Cs2Al2SO3 (R-3m), +1.5% biaxial strain in the (0001) plane
functional: PBE
εzz (z normal to the (0001) plane): -0.814 %

ordered SrHf₀.₅Ti₀.₅O₃ (Amm2), -1.5% (100) biaxial strain
functional: r2SCAN
energy relative to the unstrained structure: 5.562 meV per atom
direction-averaged in-plane stress σip (positive for tension): -4.736 GPa

AsAl₂BN₄ (Pm), +0.75% (001) biaxial strain
functional: PET-OMat-S (machine-learned potential)
energy relative to the unstrained structure: 1.315 meV per atom
direction-averaged in-plane stress σip (positive for tension): 2.838 GPa

BaGa₅ (P6/mmm)
functional: PBE
lowest optical phonon frequency at Γ (imaginary shown as negative): 18.50 cm^-1

Ra₂SrP₂O₈ (R3̄m)
functional: PET-MAD-S 1.6 (machine-learned potential)
volume: 15 Å³ per atom

ordered In₀.₅Ga₀.₅Sb (P3m1)
functional: PET-OMat-S (machine-learned potential)
lowest optical phonon frequency at Γ (imaginary shown as negative): 31.55 cm^-1

h-MgO (P6₃/mmc)
functional: GW (G0W0 from PBEsol)
calculated minimum vertical band gap: 5.679 eV
lab value: MgO (Fm-3m): band gap 8.0 eV (probably optical gap)

CrNbC₂ (P6̄m2)
functional: MACE-MPA-0 (machine-learned potential)
Voigt–Reuss–Hill shear modulus: 112.1 GPa
E_Hill: 299.6 GPa
second-order elastic constant C11: 425.9 GPa
second-order elastic constant C12: 218.3 GPa
second-order elastic constant C13: 233.6 GPa
second-order elastic constant C33: 533.5 GPa